DFT results

Task: estimate the WC result for WTa$_2$CN$_2$ [No. 156] (remark: doubtful: it includes the strain energy of another functional's geometry).
Answer: formation energy -0.90 eV/atom

Q: What does PBEsol give for Nb$_6$HfN$_7$ [No. 166]?
A: The formation energy is -1.32 eV/atom.

Q: What does PBE give for TaNbN2 [Imm2]?
A: The formation energy is -1.16 eV/atom.

Task: estimate the MACE-MPA-0 (machine-learned potential) result for Ga$_4$Al$_3$As$_6$Bi [No. 119].
Answer: formation energy -0.31 eV/atom

Q: What does SevenNet-l3i5 (machine-learned potential) give for AsNbO$_4$ [No. 65]?
A: The formation energy is -1.77 eV/atom.

Q: What does WC give for YAlO3 [R-3c] (remark: doubtful: it includes the strain energy of another functional's geometry)?
A: The formation energy is -3.51 eV/atom.
Experimentally, YAlO3 (perovskite, Pnma) has a formation enthalpy of -1813.4 kJ/mol (298 K).

Task: estimate the r2SCAN result for GdCo5 [P6/mmm] (remark: doubtful: it includes the strain energy of another functional's geometry).
Answer: formation energy -0.03 eV/atom

Q: What does PBEsol give for W$_2$TeO$_9$ [No. 65] (remark: doubtful: it includes the strain energy of another functional's geometry)?
A: The formation energy is -1.74 eV/atom.

Q: What does PBEsol give for SbVC$_2$ [No. 186]?
A: The formation energy is 0.88 eV/atom.

Q: What does LDA give for nickel monosilicide [No. 225] (remark: doubtful: it includes the strain energy of another functional's geometry)?
A: The formation energy is -0.01 eV/atom.
Experiment gives NiSi (Pnma) a formation enthalpy of -85.3 kJ/mol (298 K).

Task: estimate the LDA result for Mo$_2$S$_3$Te [No. 164] (P3m1 order with 5% unlike pairs) (remark: doubtful: it includes the strain energy of another functional's geometry).
Answer: formation energy -0.81 eV/atom

Task: estimate the PBE result for C$_{13}$Si$_3$ [No. 156] (remark: doubtful: it includes the strain energy of another functional's geometry).
Answer: formation energy 0.28 eV/atom